Q: What does DD-RSH-CAM give for As in an interstitial position (As_i) in 2H-MoSe2 (space group P6_3/mmc)?
A: The As–Se nearest-neighbour bond length for charge +3 is 2.57 Å, the As–Se nearest-neighbour bond length for charge +2 is 2.57 Å, the As–Se nearest-neighbour bond length for charge 0 is 2.18 Å and the As–Se nearest-neighbour bond length for charge -1 is 2.17 Å.